DFT results

Crystal, Symmetry, Case, Functional, Remark, Result
Sr₂Pb₂BiAs₂Cl₃, "Cm, monoclinic", -, DFT-PBE, -, volume 31.0 Å³/atom
(11-20)-oriented ordered InP₀.₅Sb₀.₅ surface, "P3m1, trigonal", 4.4 Å film, DFT-r2SCAN, doubtful: it includes the strain energy of another functional's geometry, surface energy 0.36 J/m2
CaAl₂Si₂, "P-3m1, trigonal", "Ga(Al) defect, 8.33% Ga", PBE+D3, -, density of states within about 0.4 eV of the Fermi level 0.134 states/eV per atom
IrCoSi₂, "P2₁, monoclinic", -, AM05, doubtful: it includes the strain energy of another functional's geometry, formation energy -0.70 eV/atom
ordered Cd₀.₄Hg₀.₄Zn₀.₂S, "Imm2, orthorhombic", -, DFT-PBEsol, -, lattice constant a 4.057 Å; lattice constant b 4.060 Å; lattice constant c 28.98 Å; density 5.926 g/cm³; mean distance to the nearest neighbour 2.474 Å; shortest distance between two atoms 2.359 Å
CoPtGe2, Pmn21, -, revPBE, doubtful: it includes the strain energy of another functional's geometry, formation energy -0.32 eV/atom
(010)-oriented Li₃Al₂GaO₆ surface, "C2/m, monoclinic", 12.8 Å film, DFT-r2SCAN, -, surface energy 2.19 J/m2
CoAg₂Cu, "Cm, monoclinic", -, DFT-PBEsol, -, lattice constant a 9.056 Å; lattice constant b 2.698 Å; lattice constant c 9.288 Å